stannite Cu2ZnSiTe4 was studied in AMSET without the carriers' screening of phonons (r²SCAN's bands fitted to HSE06's, with spin-orbit coupling), where its thermoelectric power from AMSET for 10¹⁹ electrons/cm³ at 600 K equals -279 uV/K, its polar optical phonon scattering rate of electrons in the pure crystal at 600 K equals 24.4 per ps, its relative contribution of polar optical phonons to electron scattering in the pure crystal at 600 K equals 80 % and its n-type electrical conductivity from AMSET at a carrier density of 10¹⁹ cm⁻³ and T = 600 K equals 231 S/cm.

MnFeAl (P63/mmc, No. 194) was studied in DFT (r2SCAN), where its calculated density equals 5.71 g/cc, its formation energy ΔE_cp relative to the most competing phases equals 68 meV/atom, its atomization energy per atom equals 3.99 eV atom⁻¹ and its DOS at the Fermi level equals 0.27 per eV per atom.

Within G0W0@r²SCAN, Hf3GaC2 (P63/mmc, No. 194) is found to have a G0W0 electron lifetime at 2 eV of 11.3 fs, a G0W0 electron inelastic mean free path at 2 eV of 6.2 nm, a G0W0 electron inelastic mean free path at 5 eV of 1.11 nm, a G0W0 hole lifetime at 2 eV of 10.0 fs and a hole IMFP at 2 eV (G0W0) of 3.5 nm.

Within DFT (r2SCAN), Mg2Ni3Zn (P63/mmc, No. 194) is found to have a ΔE_f of -0.21 eV atom⁻¹.

Within DFT (r2SCAN), LiInW2O8 (C2/c, No. 15) is found to have a r2SCAN-calculated ε_inf of 4.36.

Within r²SCAN+rVV10, Cd2SnSiP4 (I-4, No. 82) is found to have a volume of 23.1 Å^3/atom.

Experiment gives NaIn (Fd-3m) a density of 4.7 g/cm³ (B32). Within DFT (r2SCAN), NaIn (Fd-3m, No. 227) is found to have a calculated density of 4.68 g/cc, a formation energy ΔE_cp relative to the most competing phases of -7 meV/atom, an atomization energy per atom of 2.00 eV atom⁻¹ and a DOS at the Fermi level of 0.14 per eV per atom.

Mg2Co5B4 (Fmmm, No. 69) was studied in DFT (r2SCAN) (remark: the magnetic order is undecided), where its largest site-resolved magnetic moment equals 0.56 μB, its magnetization equals 0.09 T, its abs(P(E_F)) equals 56 % and its min(E_non-FM) − E_FM equals 0.0 meV per magnetic atom.

Ti2InN (P63/mmc) was studied in r²SCAN+rVV10, from the optical spectrum, where its intraband plasma frequency equals 3.41 eV.

LiNi5 (C2/m) was studied in DFT (r2SCAN), where its shear modulus equals 82 GPa and its Young's modulus of elasticity equals 212 GPa.

Within hybrid DFT (HSE06), In7Te10 (R32) is found to have a ΔE_f of -0.45 eV atom⁻¹.

Within DFT (r2SCAN), WMo3 (Fm-3m, No. 225) is found to have a degree of current spin polarization (negative when minority-spin dominated) of 0.00 %, a minimum plasma frequency over all directions of 7.37 eV, a plasma frequency maximized over polarization directions of 7.37 eV, a ρλ product of 7.8 10⁻¹⁶ Ω m², a ρ_0λ along the optimal transport axis of 7.8 10⁻¹⁶ Ω m² and a (ρλ)_max (worst axis) of 7.8 10⁻¹⁶ Ω m².

Within DFT (r2SCAN), ScTaC (Pmmn, No. 59) is found to have a volume of 15.4 Å^3/atom.

AgAl4 (R-3m, No. 166) was studied in DFT (r2SCAN), where its r.m.s. velocity on the Fermi surface equals 11.74 10⁵ m/s, its plasma frequency along the a axis equals 8.20 eV, its plasma frequency for light polarized along b equals 8.20 eV and its plasma frequency along the c axis equals 8.47 eV.

Within Boltzmann equation in r²SCAN+rVV10, ScBr2Cl (C2/m, No. 12) is found to have a ratio of coherence conductivity κ_c to total lattice thermal conductivity κ_L at 300 K (BTE with the r2SCAN functional) of 6.00 %, a κ_L anisotropy (max/min) at 300 K from the r²SCAN phonon BTE of 4.22, a smallest principal value of the lattice thermal conductivity tensor at 300 K from r²SCAN with van der Waals interactions of 0.67 W/mK, a mean phonon Γ/ω (r2SCAN+vdW, 300 K) of 2.4 % and an isotropic average of the lattice thermal conductivity tensor at 300 K (Boltzmann transport, r2SCAN meta-GGA) of 1.93 W/mK.

TaGe (P213, No. 198) was studied in DFT-PBEsol, where its magnetic moment per atom equals 0.00 Bohr magnetons per atom.